Simulation summary

With HSE06-D3(BJ)//r²SCAN+rVV10 with a CCSD(T) cluster correction, we obtain for the reaction SiH3CH3(g) → SiH2CH3* + H* (dissociative adsorption) at the two atoms of one dimer (bare Si and bare Si) on Si(001)-(2×1) with all other surface sites capped by Cl (2.36 nm² cell) (remark: not checked against measurements) a reactant adsorption energy (negative if bound) of -0.75 eV and an energy of the product relative to the separated reactants of -2.51 eV.

Calculations on the reaction O-SiH(NMe2)2* + N2O → O-Si(NMe2)2(OH)* + N2 (oxidant's insertion; following O-H* + SiH(NMe2)3 → O-SiH(NMe2)2* + HNMe2; the grafted Si is bonded to one O of the surface) on alpha-cristobalite SiO$_{2}$ (101) surface, single silanol coverage 4.9 /nm² (1.63 nm² cell) with ωB97M-V//r²SCAN+rVV10 (remark: not checked against measurements) yield a reactant adsorption energy (negative if bound) of -0.36 eV, a reaction energy from separated reactants to separated products of -4.63 eV, an E(separated products, best site found) − E(separated reactants) of -4.81 eV, an energy change from separated reactants to products still adsorbed on the surface of -4.79 eV and an energy required to desorb the gaseous product of 0.17 eV.

With RPBE//r²SCAN+rVV10, we obtain for the reaction SiCl4(g) → SiCl3* + Cl* (dissociative adsorption; SiCl3 goes to the Ge atom and Cl to the Si atom) at the two atoms of one dimer (bare Si and bare Ge) on Si(001)-(2×1) with all other surface sites capped by H (2.36 nm² cell) (remark: not checked against measurements) a reactant adsorption energy (negative if bound) of 0.20 eV and an energy of the product relative to the separated reactants of -1.24 eV.